Simulation summary

LAK on r2SCAN geometries predicts that an O atom (bonded to 2 Ga and 1 Zn; 3.02 Å from the defect) at an O vacancy holding two H (charge +2; as one H on metal and a hydroxyl; the missing O was bonded to 2 In and 1 Ga; nearest metals Ga at 1.7 Å, In at 2.0 Å, In at 2.4 Å, Ga at 3.3 Å and Zn at 3.8 Å) in InGaZnO4 (amorphous, low density, 4.75 g/cm³) (remark: such values missed their lab check; a learned potential made the glass) has a quadrupole coupling C_Q of ¹⁷O of 5.24 MHz.